Simulation summary

HfN4TiZr2 (Pmm2), neutral missing N atom (v_N) (site 3 of 4), 32-atom cell, μi = μi(pure element); PET-OMat-S (machine-learned potential); formation energy 3.16 eV
In3GaAlSb5 (Pm); PET-OMAD-S (machine-learned potential); longitudinal speed of sound in a polycrystal 3.762 km/s; transverse speed of sound in a polycrystal 2.060 km/s; elastic Debye temperature 215.0 K
Ga2InO6Y (R3), neutral antisite In on the Y sublattice (In_Y), 40-atom cell, μi = μi(pure element); PBEsol (remark: doubtful: it includes the strain energy of another functional's geometry); formation energy 4.96 eV
N3Ti2V (I4/mmm), (001) surface, 12.5 Å thick film; PBEsol; work function 3.18 eV
Co3Si (P63/mmc), (0001) surface, 3.9 Å thick film; PBE; work function 4.77 eV
rocksalt hafnium(IV) carbide (Fm-3m), (001) surface, 11.6 Å thick film; LDA; density of states within about 0.2 eV of the Fermi level 0.153 states/eV per atom
InBNSb (R3m), neutral N vacancy, 28-atom cell; PBEsol; mean outward shift of the defect site's first shell of neighbours -0.729 Å; largest shift of a host atom 0.729 Å
full-Heusler Co2GaMn, (110) surface, 6.1 Å thick film; PBE; surface energy 2.07 J/m2